Simulation summary

- Cu2Ta3NbO11 (Cc, monoclinic), temperature: 300: r2SCAN+U lattice thermal conductivity along the most conductive direction at 300 K (BTE, r2SCAN+U) 2.03 W m⁻¹ K⁻¹, r2SCAN+U BTE mean phonon thermal conductivity at 300 K neglecting phonon-isotope scattering 1.59 W m⁻¹ K⁻¹, Γ_4ph/Γ_total of heat-carrying phonons at 300 K (r2SCAN+U, BTE) 24.3 %, MFP above which phonons contribute half of κ_L at 300 K from the Boltzmann transport equation with r²SCAN+U 3.1 nm, a-axis lattice thermal conductivity κ_lat at 300 K (r2SCAN+U, phonon BTE) 1.34 W m⁻¹ K⁻¹, lattice thermal conductivity along the b axis at 300 K (BTE, r2SCAN+U) 1.37 W m⁻¹ K⁻¹
- SeO2 (selenium dioxide) (P2_12_12_1, orthorhombic), (100)-oriented surface: r2SCAN+rVV10 specific surface energy 0.31 J m⁻²